DFT results

| Crystal | Case | Theory | Remark | Result |
|---|---|---|---|---|
| α-quartz SiO2(0001) with 9.7 geminal OH groups per nm² | etch step (*O)2Si(OH)2 + H2O(g) → (*O)Si(OH)3 + *OH (H2O breaking the Si-O back bond), 1.44 nm² cell | r2SCAN+rVV10 | not checked against measurements | adsorption energy before reaction (negative if bound) -0.53 eV; reaction energy (from the separated reactants to the product) 0.23 eV; reaction energy (from the separated reactants to the product, at the best site found) 0.05 eV |
| Si(100) 2×1 with both atoms of every dimer bearing one H | etch step Br2(g) → Br (on its neighbour Si) + Br (on the site's own Si), with the surface's Si-Si parted (the first reaction of Br2 near the Si-Si back bond of (*Si)2(*SiH)SiH), 1.18 nm² cell | RPBE//r2SCAN+rVV10 | not checked against measurements | adsorption energy before reaction (negative if bound) 0.09 eV; reaction energy (from the separated reactants to the product) -1.71 eV |